DFT results

transition-state theory on optB88-vdW//r2SCAN+rVV10 run on amorphous SiO2 with 4.1 OH/nm², reaction O-H* + Ru(EtCp)(NC4H4) → O-Ru(EtCp)* + pyrrole (Ru(EtCp)(NC4H4) = (ethylcyclopentadienyl)(pyrrolyl)ruthenium) at a full inhibitor layer of (dimethylamino)trimethylsilane (bound by SiMe3(NMe2) + H* → SiC3H9* + C2H7N; 2.8 per nm²), less one molecule per cell,, 1.45 nm² supercell, gas pressure 10 Pa (remark: not checked against measurements; from a constrained structure, not a true saddle; one patch of a glass that a learned potential made; the slab has a lower form; the top may be a constrained point on the way into the layer; with estimated vibrations) finished: log10 of the net rate per site in s⁻¹, ignoring competing reactions (150 °C) = -5.7, log10 of the net rate per site in s⁻¹, ignoring competing reactions (250 °C) = -4.0, log10 of the net rate per site in s⁻¹, ignoring competing reactions (350 °C) = -3.2
transition-state theory on optB88-vdW//r2SCAN+rVV10 run on bare W(110), reaction Mo(NMe2)4 → Mo(NMe2)3* + NMe2* (Mo(NMe2)4 = tetrakis(dimethylamido)molybdenum) at a full inhibitor layer of aniline (bound by aniline → C6H6N* + ½ H2; 2.7 per nm²), less one molecule per cell,, 1.48 nm² cell, gas at 10 Pa (remark: not checked against measurements; a higher saddle may lie on the way; its electronic state is in doubt; the product can fall back, so it assumes a further step that takes 1 s; with estimated vibrations) finished: log10 of the net rate per site in s⁻¹, ignoring competing reactions (150 °C) = -13.8, log10 of the net rate per site in s⁻¹, ignoring competing reactions (250 °C) = -14.6, log10 of the net rate per site in s⁻¹, ignoring competing reactions (350 °C) = -15.1
transition-state theory on optB88-vdW//r2SCAN+rVV10 run on clean Mo(110), reaction Mo(CO)6 → Mo(CO)5* + CO* at a full inhibitor layer of N,N-dimethylaniline (bound by PhNMe2 → C8H10N* + ½ H2; 2.0 per nm²), less one molecule per cell,, 1.54 nm² supercell, gas pressure 10 Pa (remark: not checked against measurements; an unconfirmed saddle; the product can fall back, so it assumes a further step that takes 1 s; with estimated vibrations) finished: log10 of the net rate per site in s⁻¹, ignoring competing reactions (150 °C) = 2.4, log10 of the net rate per site in s⁻¹, ignoring competing reactions (250 °C) = 2.2, log10 of the net rate per site in s⁻¹, ignoring competing reactions (350 °C) = 2.1
transition-state theory on optB88-vdW//r2SCAN+rVV10 run on amorphous HfO2 with 6.7 OH/nm², reaction [C2H4S2]H* + Hf(NMe2)4 → [C2H4S2]Hf(NMe2)3* + HNMe2 (Hf(NMe2)4 = tetrakis(dimethylamido)hafnium) at a full inhibitor layer of 1,2-ethanedithiol (bound by ethanedithiol + OH* → C2H5S2* + H2O; 3.3 per nm²), less one molecule per cell,, 1.19 nm² supercell, gas pressure 10 Pa (remark: not checked against measurements; one patch of a glass that a learned potential made; with estimated vibrations) finished: log10 of the net rate per site in s⁻¹, ignoring competing reactions (150 °C) = 2.2, log10 of the net rate per site in s⁻¹, ignoring competing reactions (250 °C) = 0.3, log10 of the net rate per site in s⁻¹, ignoring competing reactions (350 °C) = -1.0
transition-state theory on r2SCAN+rVV10 run on clean Cu(111), reaction Ru(tmm)(CO)3 → Ru(tmm)(CO)2* + CO* (Ru(tmm)(CO)3 = tricarbonyl(trimethylenemethane)ruthenium) at a full inhibitor layer of butylamine (bound by BuNH2 → C4H10N* + ½ H2; 6.1 per nm²), 1.48 nm² supercell, gas pressure 10 Pa (remark: not checked against measurements; a surface atom is drawn up, over an unknown barrier; from a constrained structure, not a true saddle; the final products' energy is unknown; with estimated vibrations) finished: log10 of the net rate per site in s⁻¹, ignoring competing reactions (150 °C) = -55.7, log10 of the net rate per site in s⁻¹, ignoring competing reactions (250 °C) = -45.3, log10 of the net rate per site in s⁻¹, ignoring competing reactions (350 °C) = -38.2
transition-state theory on optB88-vdW//r2SCAN+rVV10 run on bare TiN(100), reaction ZnEt2 → ZnEt* + Et* (ZnEt2 = diethylzinc) at a full inhibitor layer of aniline (bound by aniline → C6H6N* + ½ H2; 4.5 per nm²), 1.78 nm² cell, gas at 10 Pa (remark: not checked against measurements; the product can fall back, so it assumes a further step that takes 1 s; with estimated vibrations) finished: log10 of the net rate per site in s⁻¹, ignoring competing reactions (150 °C) = -30.8, log10 of the net rate per site in s⁻¹, ignoring competing reactions (250 °C) = -27.5, log10 of the net rate per site in s⁻¹, ignoring competing reactions (350 °C) = -25.2
transition-state theory on rev-vdW-DF2//r2SCAN+rVV10 run on clean Ru(0001), reaction HfCp(NMe2)3 → C11H22HfN3* + H* (by C-H scission; HfCp(NMe2)3 = (cyclopentadienyl)tris(dimethylamido)hafnium) at a full inhibitor layer of 1-octanethiol (bound by OctSH → C8H17S* + ½ H2; 5.7 per nm²), 1.57 nm² supercell, gas pressure 10 Pa (remark: not checked against measurements; from a constrained structure, not a true saddle; the final products' energy is unknown; the inhibitors move aside, over an unknown barrier; with estimated vibrations) finished: log10 of the net rate per site in s⁻¹, ignoring competing reactions (150 °C) = -98.9, log10 of the net rate per site in s⁻¹, ignoring competing reactions (250 °C) = -81.4, log10 of the net rate per site in s⁻¹, ignoring competing reactions (350 °C) = -69.4
transition-state theory on optB88-vdW//r2SCAN+rVV10 run on amorphous MoO3 with 4.1 OH per nm² (a model of molybdenum's native oxide), carrying the product of Mo(MeCp)(CO)2(NO) → Mo(MeCp)(CO)(NO)* + CO, reaction Mo(MeCp)(CO)(NO)* + H2 → MoH(MeCp)(CO)(NO)* + H* (with that H on an atom that held the fragment, with further changes of bonds), 1.46 nm² supercell, gas pressure 10 Pa (remark: not checked against measurements; a spin crossing wasn't calculated; one patch of a glass that a learned potential made; other bonds change too; the precursor's own reaction is doubtful; the product can fall back, so it assumes a further step that takes 1 s) finished: log10 of the net rate per site in s⁻¹, ignoring competing reactions (150 °C) = -10.7, log10 of the net rate per site in s⁻¹, ignoring competing reactions (250 °C) = -10.7, log10 of the net rate per site in s⁻¹, ignoring competing reactions (350 °C) = -10.8, log10 of the net rate per site in s⁻¹, ignoring competing reactions (450 °C) = -10.8
transition-state theory on r2SCAN+rVV10 run on bare Co(0001), reaction Hf(NMe2)4 → Hf(NMe2)3* + NMe2* (Hf(NMe2)4 = tetrakis(dimethylamido)hafnium) at a full inhibitor layer of butylphosphonic acid (bound by BuPO3H2 → PC4H10O3* + ½ H2; 5.4 per nm²), less one molecule per cell,, 1.47 nm² cell, gas at 10 Pa (remark: not checked against measurements; a structure isn't fully relaxed; from a constrained structure, not a true saddle; the final products' energy is unknown; the inhibitors move aside, over an unknown barrier; with estimated vibrations) finished: log10 of the net rate per site in s⁻¹, ignoring competing reactions (150 °C) = -57.9, log10 of the net rate per site in s⁻¹, ignoring competing reactions (250 °C) = -47.8, log10 of the net rate per site in s⁻¹, ignoring competing reactions (350 °C) = -41.0
transition-state theory on r2SCAN+rVV10 run on Si0.5Ge0.5(100)-2×1 surface with one hydrogen atom bonded to each end of every dimer, reaction Si-H* + HfCp(NMe2)3 → Si-Hf(C5H5)(NMe2)2* + HNMe2 (HfCp(NMe2)3 = (cyclopentadienyl)tris(dimethylamido)hafnium), 1.22 nm² supercell, gas pressure 10 Pa (remark: this method missed its lab check on sticking probabilities; one random arrangement of the alloy; with estimated vibrations) finished: log10 of the net rate per site in s⁻¹, ignoring competing reactions (150 °C) = -2.0, log10 of the net rate per site in s⁻¹, ignoring competing reactions (250 °C) = -2.1, log10 of the net rate per site in s⁻¹, ignoring competing reactions (350 °C) = -2.1, log10 of the net rate per site in s⁻¹, ignoring competing reactions (450 °C) = -2.1
transition-state theory on ωB97M-V//r2SCAN+rVV10 run on AlN(0001), with NH2 on three in four of the top Al atoms and NH3 on the rest, carrying the product of Mo(MeCp)(CO)2(NO) → Mo(MeCp)(CO)(NO)* + CO, reaction Mo(MeCp)(CO)(NO)* + H2 → Mo(MeCp)(CO)(NO)(H2) (which leaves the surface), 1.00 nm² supercell, gas pressure 10 Pa (remark: not checked against measurements; the polar slab has an unscreened field) finished: log10 of the net rate per site in s⁻¹, ignoring competing reactions (150 °C) = -6.2, log10 of the net rate per site in s⁻¹, ignoring competing reactions (250 °C) = -4.3, log10 of the net rate per site in s⁻¹, ignoring competing reactions (350 °C) = -3.0, log10 of the net rate per site in s⁻¹, ignoring competing reactions (450 °C) = -2.1
transition-state theory on rev-vdW-DF2//r2SCAN+rVV10 run on clean Rh(111), reaction [C5H14NSi]* + HfCl4 → Cl* + [C5H14NSi]HfCl3* at a full inhibitor layer of (dimethylamino)trimethylsilane (bound by SiMe3(NMe2) → SiC5H14N* + ½ H2; 2.0 per nm²), 0.99 nm² supercell, gas pressure 10 Pa (remark: not checked against measurements; its electronic state is in doubt; r2SCAN+rVV10's magnetism here may be an artefact; the product can fall back, so it assumes a further step that takes 1 s; with estimated vibrations) finished: log10 of the net rate per site in s⁻¹, ignoring competing reactions (150 °C) = -14.3, log10 of the net rate per site in s⁻¹, ignoring competing reactions (250 °C) = -14.1, log10 of the net rate per site in s⁻¹, ignoring competing reactions (350 °C) = -13.8
transition-state theory on r2SCAN+rVV10 run on bare CoSi2(111), ending in a Si-Co-Si trilayer, reaction MoCl5 → MoCl4* + Cl* at a full inhibitor layer of (dimethylamino)trimethylsilane (bound by SiMe3(NMe2) → SiC5H14N* + H*; 2.7 per nm²), less one molecule per cell,, 1.10 nm² cell, gas at 10 Pa (remark: not checked against measurements; from a constrained structure, not a true saddle; the adsorbed precursor is ionized, so this holds only at about one per cell; the product can fall back, so it assumes a further step that takes 1 s; with estimated vibrations) finished: log10 of the net rate per site in s⁻¹, ignoring competing reactions (250 °C) = 4.1, log10 of the net rate per site in s⁻¹, ignoring competing reactions (400 °C) = 4.1, log10 of the net rate per site in s⁻¹, ignoring competing reactions (550 °C) = 3.1
transition-state theory on ωB97M-V//r2SCAN+rVV10 run on La2O3(0001) (hexagonal, hydroxylated, 10.0 OH/nm²), reaction HfCl4 → HfCl3* + Cl* at a full inhibitor layer of butanethiol (bound by BuSH + OH* → C4H9S* + H2O; 5.8 per nm²), less one molecule per cell,, 1.20 nm² supercell, gas pressure 10 Pa (remark: not checked against measurements; from a constrained structure, not a true saddle; other bonds change too; the inhibitors move aside, over an unknown barrier; the product can fall back, so it assumes a further step that takes 1 s; the slab has a lower form; the surface has many forms, and lower ones may exist; the top may be a constrained point on the way into the layer; with estimated vibrations) finished: log10 of the net rate per site in s⁻¹, ignoring competing reactions (150 °C) = 1.4, log10 of the net rate per site in s⁻¹, ignoring competing reactions (250 °C) = -0.2, log10 of the net rate per site in s⁻¹, ignoring competing reactions (350 °C) = -2.3
transition-state theory on HSE06-D3(BJ)//r2SCAN+rVV10 run on amorphous Si3N4 with 4.3 NH2 and 4.3 NH per nm², carrying the product of N-H* + Ru(EtCp)(NC4H4) → N-Ru(EtCp)* + pyrrole, reaction Ru(EtCp)* + H2 → RuH(EtCp)* + H* (with that H on an atom that held the fragment), 1.16 nm² supercell, gas pressure 10 Pa (remark: not checked against measurements; a higher saddle may lie on the way; a lower path may exist; its edge-sharing tetrahedra may be unusually reactive; one patch of a glass that a learned potential made; the precursor's own reaction is doubtful; the product can fall back, so it assumes a further step that takes 1 s; the slab has a lower form) finished: log10 of the net rate per site in s⁻¹, ignoring competing reactions (150 °C) = -8.6, log10 of the net rate per site in s⁻¹, ignoring competing reactions (250 °C) = -9.0, log10 of the net rate per site in s⁻¹, ignoring competing reactions (350 °C) = -9.3, log10 of the net rate per site in s⁻¹, ignoring competing reactions (450 °C) = -9.6
transition-state theory on optB88-vdW//r2SCAN+rVV10 run on bare Pt(111), reaction C4H7O* → C4H6O + H* at a full inhibitor layer of butanal (bound by butanal → C4H7O* + ½ H2; 5.4 per nm²), 1.67 nm² cell (remark: r2SCAN+rVV10 missed its lab check on layers' densities and losses; other bonds change too; the loss may only thin the layer; the reference surface relaxed to a lower form) finished: log10 of the net rate per site in s⁻¹, ignoring competing reactions (150 °C) = -3.2, log10 of the net rate per site in s⁻¹, ignoring competing reactions (250 °C) = 1.1, log10 of the net rate per site in s⁻¹, ignoring competing reactions (350 °C) = 3.8, log10 of the net rate per site in s⁻¹, ignoring competing reactions (450 °C) = 5.6